Computed values

Within r2SCAN+SOC, tetragonal Ag<sub>2</sub>CuSn (space group P4/mmm, #123) (on the lattice of Pd2CuSn) is found to have a density of states within about 0.2 eV of the Fermi energy of 0.253 states/eV per atom and an average v<sub>F</sub> of 12.06 10⁵ m/s. Within WC, orthorhombic CSi<sub>3</sub> (space group Imm2, #44) (-4.5% biaxial strain in the (001) plane, other dimensions held) is found to have a density of states within about 0.2 eV of the Fermi energy of 0.202 states/eV per atom. GaAl2BSb4 (space group R3m) was studied in optB86b-vdW, where its density of states within about 0.2 eV of the Fermi energy equals 0.036 states/eV per atom. Within HSEsol, tetragonal Cu<sub>4</sub>Zn<sub>5</sub> (space group I4/mmm, #139) (at 12 GPa) is found to have a density of states within about 0.2 eV of the Fermi energy of 0.167 states/eV per atom.